Simulation summary

HSE06 run on CaHCl3 in P21/c finished: calculated lowest direct bandgap = 7.19 eV, calculated energy gap including spin-orbit interaction = 7.19 eV